Relaxed structures from a DFT study of these cases:
- the reaction Mg* + PF3(g) → Mg(PF3)* at a top Mg atom (originally bonded to 5 Cl) on MgCl2(10-14)
- the reaction Mg(PF3)* + 2 Cl* → Mg vacancy + MgCl2(PF3)(g) at a top Mg atom (originally bonded to 5 Cl) on MgCl2(10-14)
- the reaction Mg* + 2 Cl* → Mg vacancy + MgCl2(g) at a top Mg atom (originally bonded to 5 Cl) on MgCl2(10-14)
- the reaction Mg* + 2 Cl* + PF3(g) → Mg vacancy + MgCl2(PF3)(g) at a top Mg atom (originally bonded to 5 Cl) on MgCl2(10-14)
- the etch reaction MgCl2(s) + PF3(g) → MgCl2(PF3)(g) of bulk MgCl2 (R-3m)
- a top Mg atom (originally bonded to 5 Cl) carrying 1 PF3 on MgCl2(10-14)

They can include metastable forms and reference structures, such as a clean host or a free molecule. Learned potentials proposed many of the starting structures, and made any amorphous part.

A slab (48 Cl, 3 F, 24 Mg and 1 P atoms), relaxed in r2SCAN+rVV10 with the first 18 atoms held:
76
Lattice="13.0282 0 0 -5.1109 11.9838 0 0 0 27.5" pbc="T T F"
Cl 9.892 1.832 6.002
Cl 6.869 3.83 6.003
Cl 3.846 5.826 6.003
Cl 0.823 7.823 6.002
Cl -2.2 9.82 6
Cl 7.805 11.818 6
Cl 5.068 1.102 6.438
Cl 2.045 3.099 6.439
Cl -0.978 5.096 6.438
Cl 9.027 7.093 6.437
Cl 6.004 9.091 6.437
Cl 2.981 11.088 6.437
Mg 7.574 1.609 6.532
Mg 4.551 3.606 6.533
Mg 1.528 5.603 6.533
Mg -1.496 7.6 6.531
Mg 8.51 9.597 6.531
Mg 5.486 11.595 6.531
Mg 4.961 0.937 8.919
Mg 1.932 2.931 8.92
Mg -1.09 4.928 8.924
Mg 8.917 6.924 8.92
Mg 5.894 8.927 8.918
Mg 2.872 10.924 8.919
Cl 2.509 0.511 8.969
Cl 7.433 1.391 8.958
Cl -0.521 2.508 8.98
Cl 4.405 3.387 8.958
Cl 9.49 4.501 8.981
Cl 1.381 5.383 8.959
Cl 6.465 6.505 8.969
Cl -1.641 7.379 8.958
Cl 3.443 8.503 8.968
Cl 8.366 9.378 8.956
Cl 0.421 10.499 8.969
Cl 5.343 11.379 8.958
Cl 4.898 0.841 11.436
Cl 1.873 2.837 11.438
Cl 6.95 3.963 11.434
Cl -1.151 4.834 11.449
Cl 3.927 5.959 11.439
Cl 8.853 6.833 11.439
Cl 0.909 7.952 11.44
Cl 5.831 8.832 11.436
Cl -2.109 9.947 11.44
Cl 2.809 10.827 11.437
Cl 7.899 11.944 11.434
Mg 2.45 0.417 11.485
Cl 9.98 1.964 11.506
Mg -0.582 2.411 11.5
Mg 9.425 4.408 11.502
Mg 6.4 6.413 11.485
Mg 3.38 8.409 11.486
Mg 0.36 10.404 11.486
Mg 6.782 3.735 13.849
Mg 7.758 11.704 13.849
Mg 3.772 5.731 13.86
Mg 0.758 7.724 13.862
Mg -2.257 9.717 13.862
Cl 2.34 0.233 13.969
Mg 9.837 1.754 13.961
Cl -0.656 2.219 13.986
Cl 9.277 4.262 13.99
Cl 6.273 6.237 13.969
Cl 3.26 8.231 13.972
Cl 0.244 10.225 13.972
Cl 7.459 1.496 14.331
Cl 5.429 11.444 14.322
Cl 4.466 3.506 14.379
Cl 1.454 5.5 14.383
Cl -1.561 7.493 14.383
Cl 8.453 9.485 14.385
P 9.965 1.747 16.7
F 9.162 0.581 17.339
F 11.341 1.509 17.394
F 9.44 2.918 17.587

A molecule (2 Cl, 3 F, 1 Mg and 1 P atoms), relaxed in r2SCAN+rVV10:
7
pbc="F F F"
Mg 0.016 -1.139 -1.358
Cl -1.044 -0.454 -3.137
Cl 1.185 -2.348 0.06
P -0.071 0.681 0.656
F 1.339 1.089 1.155
F -0.668 0.096 1.961
F -0.758 2.075 0.663
